[PBE+U] CrSr2OF6 in Cc: formation energy = -3.52 eV/atom
[SevenNet-l3i5 (machine-learned potential)] AlBN2 in P3m1: formation energy = -0.94 eV/atom
[PBEsol] Ca2MgPdHg intermetallic in Imm2: formation energy = -0.53 eV/atom
[PBE+U] VPbGe2O7 in Ama2: formation energy = -2.07 eV/atom